Computed values

DFT-r2SCAN run on CuAl2-type iron digermanide, substitutional Sb on the Ge site (Sb_Ge), 1 of 16 replaced finished: electronic DOS in a window of about ±0.4 eV centered on the Fermi energy = 0.413 states/eV per atom, spin polarisation of the electronic states near the Fermi level = -5.75 %, total spin magnetic moment of the cell = 14.13 Bohr magnetons, highest spin magnetic moment among all atomic sites = 2.083 Bohr magnetons
HISS run on BaIrNiSi₂ (barium iridium nickel silicide) (I-4m2), substitutional Ag on the Ir site (Ag_Ir), 1 of 5 replaced finished: electronic DOS in a window of about ±0.4 eV centered on the Fermi energy = 0.380 states/eV per atom
DFT-PBEsol run on intermetallic Nb₄CoNi₅Al₂ (Amm2) finished: electronic DOS in a window of about ±0.4 eV centered on the Fermi energy = 1.219 states/eV per atom, highest zone-center phonon frequency of the computed cell = 436.1 cm⁻¹
vdW-DF-cx run on anti-ThCr2Si2-type BiLa₂O₂ finished: electronic DOS in a window of about ±0.4 eV centered on the Fermi energy = 0.166 states/eV per atom
DFT-PBEsol run on WNb₂Si₃C₆ (P3m1), neutral antisite Nb on the W sublattice (Nb_W), 48 atoms/cell finished: electronic DOS in a window of about ±0.4 eV centered on the Fermi energy = 0.261 states/eV per atom
DFT-PBEsol run on LaPtAs (lanthanum platinum arsenide) (P6₃/mmc), neutral Pt vacancy (V_Pt), 24 atoms/cell finished: electronic DOS in a window of about ±0.4 eV centered on the Fermi energy = 0.389 states/eV per atom
PBEsol+SOC run on VPtSe3Te, sheet finished: electronic DOS in a window of about ±0.4 eV centered on the Fermi energy = 0.407 states/eV per atom, highest spin magnetic moment among all atomic sites = 1.100 Bohr magnetons, maximum absolute local orbital moment = 0.006 Bohr magnetons
BEEF-vdW run on CsCl-type RhIn (Pm-3m), Sb substituting for Rh, 1 in 16 finished: electronic DOS in a window of about ±0.4 eV centered on the Fermi energy = 0.515 states/eV per atom